Compound & Symmetry & System & Functional & Average nearest-neighbor distance [angstrom] & Height difference between the highest and lowest nuclei in the film [angstrom] & Minimum nearest-neighbour distance [angstrom] \\
\hline
Ca$_2$MgSr$_2$ & I4/mmm & (110) surface plane, 11.7 Å film & DFT (r2SCAN) & 3.587 & 9.074 & 3.464 \\
BiPd$_2$Sr & Pna2$_1$ & (100) surface plane, 11.6 Å film & DFT (r2SCAN) & 2.817 & 10.71 & 2.677 \\